## B4 Nb1 Ni1 [Cmmm]
HSE06 hybrid DFT results
density of states within about 0.4 eV of the Fermi energy: 0.268 states/eV per atom

## beta-V2N [P-31m]
HSE06 hybrid DFT results
density of states within about 0.4 eV of the Fermi energy: 0.374 states/eV per atom
maximum zone-centre phonon frequency ω$_{max}$ of the modelled cell: 699.1 cm-1

## N1 Zn4 [Pm$\bar{3}$m]
vdW-DF2 results
density of states within about 0.4 eV of the Fermi energy: 0.454 states/eV per atom

## Pb2Ge3Si3 [Pm]
AM05 results
density of states within about 0.4 eV of the Fermi energy: 0.143 states/eV per atom

## C6 Ti3 W1 Zr2 [P4/mmm]
DFT-LDA results
density of states within about 0.4 eV of the Fermi energy: 0.300 states/eV per atom

## Au1 Na3 [I4/mmm]
DFT (PBEsol) results
density of states within about 0.4 eV of the Fermi energy: 0.288 states/eV per atom
maximum zone-centre phonon frequency ω$_{max}$ of the modelled cell: 196.5 cm-1

## Cu2 Pd3 Pt3 [Immm]
AM05 results
density of states within about 0.4 eV of the Fermi energy: 1.259 states/eV per atom

## Mg2Al3In3 [C222]
r2SCAN+rVV10+SOC results
density of states within about 0.4 eV of the Fermi energy: 0.368 states/eV per atom
enthalpy of mixing ΔH$_{mix}$ from the I4/mmm end members MgIn$_3$ and MgAl$_3$: 74.38 meV atom⁻¹

## Hg2 Mg2 Ni1 Rh1 [C2]
LDA (VWN) results
density of states within about 0.4 eV of the Fermi energy: 0.432 states/eV per atom

## Mo1 Ta5 [P$\bar{1}$]
DFT-LDA results
density of states within about 0.4 eV of the Fermi energy: 1.106 states/eV per atom

## Al1 La2 Ni8 Si1 [Immm]
DFT (PBEsol) results
density of states within about 0.4 eV of the Fermi energy: 0.594 states/eV per atom
Voigt–Reuss–Hill shear modulus: 59.50 GPa
modulus of elasticity (Hill average): 157.1 GPa
VRH Poisson's ratio: 0.320
v$_L$ (polycrystal): 5.346 km/s
transverse elastic wave velocity in the polycrystal: 2.748 km/s

## Cs2ZnF5 [P4/mmm]
HSE03 results
density of states within about 0.4 eV of the Fermi energy: 0.479 states/eV per atom

## La1 P2 Y1 [P4/mmm]
WC results
density of states within about 0.4 eV of the Fermi energy: 0.157 states/eV per atom

## Nb1 Ni1 Pt2 [C2/m]
r2SCAN+rVV10 results
density of states within about 0.4 eV of the Fermi energy: 0.914 states/eV per atom
spin polarization around the Fermi energy: 26.24 %
maximum atom-resolved spin moment: 0.392 Bohr magnetons

## Au4 Cu1 In7 [P$\bar{4}$3m]
HSE06 hybrid DFT results
density of states within about 0.4 eV of the Fermi energy: 0.335 states/eV per atom

## CuMoO$_4$-III, -4.5% (010) biaxial strain
DFT-LDA results
remark: not the ground state
density of states within about 0.4 eV of the Fermi energy: 0.409 states/eV per atom
maximum atom-resolved spin moment: 0.000 Bohr magnetons